Task: estimate the PBE result for a nanosheet of LuNbSe4 (+1.5% in-plane uniaxial strain perpendicular to the shortest lattice vector).
Answer: work function φ 5.72 eV

Task: estimate the PBE result for a nanosheet of TaMoS4 (same cell size and shape as TaMoSe4).
Answer: work function φ 6.04 eV

Q: What does PBEsol give for a sheet of NbS2 (+6% biaxial strain in its plane)?
A: The work function φ is 6.24 eV.

Q: What does revPBE give for a nanosheet of V3GeSe8?
A: The work function φ is 5.17 eV.